Crystal  Case  Theory  Remark  Result
hydroxylated α-Al2O3 (0001) facet with bridge-bonded OH at a surface concentration of 15.3/nm²  Si atom (in a molecule with no bond to the surface; bonded to O and 3 C) of intact adsorbed SiMe3(OEt), θ = 0.73 nm⁻²  r²SCAN ΔSCF on r²SCAN+rVV10 geometries  its lab check passed, but had no case like this  Si 2p3/2 BE (vs. E_vac of the adsorbate-free surface, one-point calibration to experiment) 105.72 eV
adsorbate-free β-Si3N4(10-10)  surface Si atom (bonded to 3 N, and to N of the adsorbate; 0.2 Å above the adsorbate-free surface's top heavy atom) beside intact adsorbed NH3, θ = 0.76 nm⁻²  HSE06 ΔSCF on r²SCAN+rVV10 geometries  its lab check passed, but had no case like this  Si 2p3/2 BE (vs. E_vac of the adsorbate-free surface, one-point calibration to experiment) 108.38 eV; Si 2p3/2 BE shift from the substrate signal 0.94 eV
fluorinated wurtzite ZnO(10-10), with 11.9 F per nm²  Si atom (bonded to 2 N and 2 C) of intact adsorbed SiMe2(NMe2)2, coverage 0.75 per nm²  HSE06 ΔSCF on r²SCAN+rVV10 geometries  its lab check passed, but had no case like this; the surface is metastable, as it has a lower form; a bond of the surface opens  Si 2p3/2 BE (vs. E_vac of the adsorbate-free surface, one-point calibration to experiment) 107.83 eV
F-covered α-cristobalite SiO2(101) (F coverage = 4.9 nm⁻²)  surface Si atom (bonded to F and 3 O, and to N of the adsorbate; 1.2 Å below the adsorbate-free surface's top heavy atom) beside reacted Zr(NMe2)4 (split into C6H18FN3Zr (with F from the slab, on O and Si) and C2H6N (on Si)), θ = 0.61 nm⁻²  PBEsol ΔSCF on r²SCAN+rVV10 geometries  its lab check passed, but had no case like this; other products may be lower  Si 2p3/2 BE (vs. E_vac of the adsorbate-free surface, one-point calibration to experiment) 109.16 eV; Si 2p3/2 BE shift from the substrate signal -0.35 eV
Si(100)-(2×1), with one F on each dimer atom  surface Si atom (bonded to F and 3 Si, and to O of the adsorbate; 1.4 Å below the adsorbate-free surface's top heavy atom) beside intact adsorbed AlMe2(OiPr), coverage 0.85 per nm²  HSE06 ΔSCF on r²SCAN+rVV10 geometries  its lab check passed, but had no case like this; at best metastable, as a reacted form is lower  Si 2p3/2 BE (vs. E_vac of the adsorbate-free surface, one-point calibration to experiment) 107.36 eV; Si 2p3/2 BE shift from the substrate signal 1.64 eV
H-terminated 4H-SiC(0001) (one H per surface Si)  surface Si atom (bonded to 3 C, and to F of the adsorbate; 0.1 Å below the adsorbate-free surface's top heavy atom) beside reacted F2 (split into F (on Si) and HF (with H from the slab, with no bond to the surface)), θ = 1.02 nm⁻²  r²SCAN ΔSCF on r²SCAN+rVV10 geometries  other products may be lower  Si 2p3/2 BE (vs. E_vac of the adsorbate-free surface, one-point calibration to experiment) 106.46 eV; Si 2p3/2 BE shift from the substrate signal 0.83 eV; initial-state contribution to the substrate-referenced silicon 2p3/2 binding-energy shift 0.43 eV; final-state contribution to the Si 2p3/2 core-level shift relative to the substrate peak 0.40 eV
Si0.5Ge0.5(100)-(2×1) slab whose dimer atoms each carry one H  surface Si atom (bonded to H, 2 Si and Ge, and to B of the adsorbate; 0.2 Å below the adsorbate-free surface's top heavy atom) beside intact adsorbed BH3, θ = 0.82 nm⁻²  r²SCAN ΔSCF on r²SCAN+rVV10 geometries  its lab check passed, but had no case like this; one random arrangement of the alloy  Si 2p3/2 BE (vs. E_vac of the adsorbate-free surface, one-point calibration to experiment) 104.84 eV; Si 2p3/2 BE shift from the substrate signal 0.89 eV; initial-state contribution to the substrate-referenced silicon 2p3/2 binding-energy shift 0.64 eV; final-state contribution to the Si 2p3/2 core-level shift relative to the substrate peak 0.25 eV
GaAs (110) face with all top gallium sites singly occupied by OH and all top arsenic sites singly occupied by hydrogen  Si atom (in SiH3; bonded to 3 H, and to O of the surface) of the adsorbed product of the step O-H* + SiH3(NiPr2) → O-SiH3* + HNiPr2, θ = 0.74 nm⁻²  r²SCAN ΔSCF on r²SCAN+rVV10 geometries  its lab check passed, but had no case like this; the surface is metastable, as it has a lower form; the product may have lower forms  Si 2p3/2 BE (vs. E_vac of the adsorbate-free surface, one-point calibration to experiment) 105.81 eV
clean Si-Co-Si trilayer-terminated CoSi2(111)  surface Si atom (bonded to 3 Co and 2 Si, and to Cl of the adsorbate; 0.1 Å below the adsorbate-free surface's top heavy atom; one of 2 alike) beside intact adsorbed WOCl4, θ = 0.91 nm⁻²  r²SCAN ΔSCF on r²SCAN+rVV10 geometries  its lab check passed, but had no case like this; partly dissociated, with a bond stretched by over 18%; at best metastable, as a reacted form is lower  Si 2p3/2 core-level binding energy (CLBE, Fermi-level reference, aligned to one measured peak) 99.37 eV; Si 2p3/2 BE shift from the substrate signal -0.02 eV; initial-state contribution to the substrate-referenced silicon 2p3/2 binding-energy shift 0.18 eV; final-state contribution to the Si 2p3/2 core-level shift relative to the substrate peak -0.20 eV
clean (-111) face of ZrO2 in the monoclinic phase  Si atom (bonded to 3 Cl and Si, and to O of the surface) of intact adsorbed Si2Cl6, θ = 0.75 nm⁻²  PBEsol ΔSCF on r²SCAN+rVV10 geometries  its lab check passed, but had no case like this; at best metastable, as a reacted form is lower  Si 2p3/2 BE (vs. E_vac of the adsorbate-free surface, one-point calibration to experiment) 107.40 eV
hydroxylated β-Ga2O3(010) surface with 5.8 terminal and 5.8 bridging OH groups per nm²  Si atom (in C3H9Si; bonded to 3 C, and to O of the surface) of reacted SiMe3Cl (split into C3H9Si (on O) and Cl (on Ga)), θ = 0.73 nm⁻²  HSE06 ΔSCF on r²SCAN+rVV10 geometries  its lab check passed, but had no case like this; other products may be lower  Si 2p3/2 BE (vs. E_vac of the adsorbate-free surface, one-point calibration to experiment) 106.43 eV
bare Pt(111)  Si atom (in C6H18N3Si; bonded to 3 N, and to Pt of the surface) of reacted SiH(NMe2)3 (split into C6H18N3Si (on Pt) and H (on Pt)), coverage 0.94 per nm²  r²SCAN ΔSCF on r²SCAN+rVV10 geometries  its lab check passed, but had no case like this; other products may be lower  Si 2p3/2 core-level binding energy (CLBE, Fermi-level reference, aligned to one measured peak) 101.04 eV
bare Mo(110)  Si atom (in SiH2; bonded to 2 H, and to 4 Mo of the surface) of reacted SiH3Cl (split into SiH2 (on Mo), H (on Mo) and Cl (on Mo)), coverage 0.89 per nm²  r²SCAN ΔSCF on r²SCAN+rVV10 geometries  its lab check passed, but had no case like this; other products may be lower  Si 2p3/2 core-level binding energy (CLBE, Fermi-level reference, aligned to one measured peak) 99.10 eV
bare (110)-oriented tungsten surface  Si atom (in SiH; bonded to H, and to 4 W of the surface) of the adsorbed product of the step SiH3* → SiH2* + H* (earlier: SiH4 dissociates at its bond to H), θ = 0.88 nm⁻²  r²SCAN ΔSCF on r²SCAN+rVV10 geometries  its lab check passed, but had no case like this; the product may have lower forms  Si 2p3/2 core-level binding energy (CLBE, Fermi-level reference, aligned to one measured peak) 99.24 eV
OH-terminated amorphous HfO2 (6.7 OH nm⁻²)  Si atom (in a molecule with no bond to the surface; bonded to N and 3 C; one of 2 alike) of intact adsorbed SiMe3(NHSiMe3), θ = 0.84 nm⁻²  PBEsol ΔSCF on r²SCAN+rVV10 geometries  its lab check passed, but had no case like this; one small patch, and a learned potential made the glass  Si 2p3/2 BE (vs. E_vac of the adsorbate-free surface, one-point calibration to experiment) 105.40 eV
bare Cu2O(111)  Si atom (in ClH2Si; bonded to 2 H and Cl, and to O of the surface) of reacted SiH2Cl2 (split into ClH2Si (on Cu and O) and Cl (on Cu)), coverage 0.81 per nm²  PBEsol ΔSCF on r²SCAN+rVV10 geometries  its lab check passed, but had no case like this; another termination may be more stable; the surface is metastable, as it has a lower form; includes a rearrangement of the slab; other products may be lower; less sure, as electrons probably drifted into a level that the hole pulls down  Si 2p3/2 BE (vs. E_vac of the adsorbate-free surface, one-point calibration to experiment) 107.22 eV
bare diamond(100), with symmetric dimers (2×1)  Si atom (in SiH3; bonded to 3 H, and to C of the surface) of reacted SiH4 (split into SiH3 (on C) and H (on C)), coverage 0.99 per nm²  HSE06 ΔSCF on r²SCAN+rVV10 geometries  its lab check passed, but had no case like this; other products may be lower  Si 2p3/2 BE (vs. E_vac of the adsorbate-free surface, one-point calibration to experiment) 105.95 eV
bare (111)-oriented palladium surface  Si atom (in C6H14NSi; bonded to N, and to 3 Pd of the surface) of reacted SiH3(NiPr2) (split into C6H14NSi (on Pd) and 3 × H (on Pd)), θ = 0.95 nm⁻²  r²SCAN ΔSCF on r²SCAN+rVV10 geometries  its lab check passed, but had no case like this; other products may be lower  Si 2p3/2 core-level binding energy (CLBE, Fermi-level reference, aligned to one measured peak) 99.67 eV
pristine NiSi(010) in the Pnma setting with b as the smallest lattice parameter  surface Si atom (bonded to 4 Ni and Si, and to O of the adsorbate; level with the adsorbate-free surface's top heavy atom) beside intact adsorbed dicobalt hexacarbonyl tert-butylacetylene, θ = 0.44 nm⁻²  PBEsol ΔSCF on r²SCAN+rVV10 geometries  its lab check passed, but had no case like this; the thin slab distorts; the surface is metastable, as it has a lower form; partly dissociated, with a bond stretched by over 18%; a bond of the surface opens  Si 2p3/2 core-level binding energy (CLBE, Fermi-level reference, aligned to one measured peak) 100.07 eV; Si 2p3/2 BE shift from the substrate signal 0.30 eV
bare Cu(110)  Si atom (in C3H9Si; bonded to 3 C, and to 2 Cu of the surface) of the adsorbed product of the step SiMe3(NMe2) → SiMe3* + NMe2*, coverage 0.93 per nm²  RPBE ΔSCF on r²SCAN+rVV10 geometries  its lab check passed, but had no case like this; the product may have lower forms  Si 2p3/2 core-level binding energy (CLBE, Fermi-level reference, aligned to one measured peak) 99.42 eV
clean InAs(110) surface  Si atom (in SiH3; bonded to 3 H, and to As of the surface) of the adsorbed product of the step SiH3(NiPr2) → SiH3* + NiPr2*, θ = 0.64 nm⁻²  r²SCAN ΔSCF on r²SCAN+rVV10 geometries  its lab check passed, but had no case like this; the product may have lower forms  Si 2p3/2 BE (vs. E_vac of the adsorbate-free surface, one-point calibration to experiment) 105.26 eV
bare Ta(110)  Si atom (in C3H9Si; bonded to 3 C, and to 3 Ta of the surface) of reacted SiHMe3 (split into C3H9Si (on Ta) and H (on Ta)), coverage 0.81 per nm²  PBEsol ΔSCF on r²SCAN+rVV10 geometries  its lab check passed, but had no case like this; other products may be lower  Si 2p3/2 core-level binding energy (CLBE, Fermi-level reference, aligned to one measured peak) 99.89 eV
Ru(0001) fully covered with fcc-site H  Si atom (bonded to H and N, and to 3 Ru of the surface) of intact adsorbed SiH3(NEt2), θ = 0.99 nm⁻²  RPBE ΔSCF on r²SCAN+rVV10 geometries  its lab check passed, but had no case like this  Si 2p3/2 core-level binding energy (CLBE, Fermi-level reference, aligned to one measured peak) 100.38 eV
GaN (10-10) face with all top gallium sites singly occupied by OH and all top nitrogen sites singly occupied by hydrogen  Si atom (in C3H9Si; bonded to 3 C, and to O of the surface) of reacted SiMe3Cl (split into C3H10OSi (with OH from the slab, with no bond to the surface) and Cl (on Ga)), θ = 1.01 nm⁻²  PBEsol ΔSCF on r²SCAN+rVV10 geometries  its lab check passed, but had no case like this; other products may be lower  Si 2p3/2 BE (vs. E_vac of the adsorbate-free surface, one-point calibration to experiment) 105.24 eV
bare (111)-oriented rhodium surface  Si atom (in Cl2Si; bonded to 2 Cl, and to 3 Rh of the surface) of reacted SiHCl3 (split into Cl2Si (on Rh), H (on Rh) and Cl (on Rh)), θ = 1.01 nm⁻²  PBEsol ΔSCF on r²SCAN+rVV10 geometries  its lab check passed, but had no case like this; other products may be lower  Si 2p3/2 core-level binding energy (CLBE, Fermi-level reference, aligned to one measured peak) 100.42 eV
bare InP(110)  Si atom (bonded to 3 C and Cl) of intact adsorbed SiMe3Cl, coverage 0.68 per nm²  PBEsol ΔSCF on r²SCAN+rVV10 geometries  its lab check passed, but had no case like this  Si 2p3/2 BE (vs. E_vac of the adsorbate-free surface, one-point calibration to experiment) 106.54 eV
TiN(111), with a full layer of O in the places of the next N, and H on one O in three  Si atom (in Cl5Si2; bonded to 3 Cl and Si) of the adsorbed product of the step O-H* + Si2Cl6 → O-Si(SiCl3)Cl2* + HCl (SiCl3 = trichlorosilyl), coverage 1.08 per nm²  RPBE ΔSCF on r²SCAN+rVV10 geometries  its lab check passed, but had no case like this; an idealized termination; the product may have lower forms  Si 2p3/2 core-level binding energy (CLBE, Fermi-level reference, aligned to one measured peak) 102.96 eV
clean MgO(100) surface  Si atom (bonded to 2 H and 2 N, and to O of the surface) of intact adsorbed SiH2(NHtBu)2, θ = 0.71 nm⁻²  r²SCAN ΔSCF on r²SCAN+rVV10 geometries  its lab check passed, but had no case like this  Si 2p3/2 BE (vs. E_vac of the adsorbate-free surface, one-point calibration to experiment) 105.50 eV
pristine (001) facet of C54-type TiSi2  surface Si atom (bonded to 2 Si and 3 Ti, and to S of the adsorbate; 0.1 Å below the adsorbate-free surface's top heavy atom) beside reacted SOCl2 (split into S (on Si and Ti), O (on Si and Ti) and 2 × Cl (on Ti)), θ = 0.64 nm⁻²  PBEsol ΔSCF on r²SCAN+rVV10 geometries  its lab check passed, but had no case like this; the thin slab distorts; the surface is metastable, as it has a lower form; other products may be lower  Si 2p3/2 core-level binding energy (CLBE, Fermi-level reference, aligned to one measured peak) 99.80 eV; Si 2p3/2 BE shift from the substrate signal 0.65 eV